Computed values

In1 Na1 O1 (space group P4/mmm), -2.4% biaxial strain in the (001) plane | DFT-PBEsol | atomic volume: 15.8 Å³ per atom
Ag3 In1 O2 (space group R-3m), at 7.5 GPa | DFT-PBEsol (remark: without LO-TO splitting) | highest phonon wavenumber at q = 0 (without LO–TO splitting): 552 cm⁻¹
Cd2SeTe (space group Cm), +1% biaxial strain in the (001) plane | DFT-PBEsol | atomic volume: 31.5 Å³ per atom
Cd1 Mn1 O6 Ti2 (space group R3), +2.4% shear strain between [11-20] and [0001] | PBE+U | maximum local spin moment: 4.617 Bohr magnetons
WFe2Al (space group Fm-3m), on the lattice of NbFe2Al | DFT-PBEsol | net spin moment: 0.23 Bohr magnetons per atom
Mo2 Re1 S8 W1 (space group Imm2) | rev-vdW-DF2 | DOS within ~0.4 eV of E<sub>F</sub>: 0.235 states/eV per atom
Nb1 Se3 Te1 W1 (space group P3m1), +2% uniaxial strain along [1-100], other dimensions held | DFT (LDA) | DOS within ~0.2 eV of E<sub>F</sub>: 0.521 states/eV per atom
wurtzite cadmium(II) selenide (space group P6<sub>3</sub>mc), -3% uniaxial strain along [0001] | DFT-PBEsol | strain averaged over the two transverse directions: 0.982 %